{"formula": "L10 PtCo", "sg": "P4/mmm", "case": "Mn on the Pt site (Mn_{Pt}), dopant: Mn, 25%", "xc": "r2SCAN+rVV10", "density of states within about 0.4 eV of the Fermi energy [states/eV per atom]": 0.583, "spin polarisation near the Fermi level [%]": -52.61, "total spin moment per cell [μ_B]": 13.28, "largest local magnetic moment (spin contribution) [μ_B]": 3.883}